Task: estimate the DFT-HSE06 result for Ti_Hf in the TiN(001)–m-HfO2(010)–TiN(001) capacitor stack (monoclinic HfO2 region, 10.6 Å away from the last atomic plane of the electrode at interface 1, bonded to 7×O, 9.4×10¹³ cm⁻²) (remark: one site in one model).
Answer: charge state at the electrode's Fermi level -1 e, number of Bader electrons that the electrode gains from the defect -0.47, length of the Ti atom's shortest bond, to O 1.98 Å and Bader charge of the Ti atom 2.10 e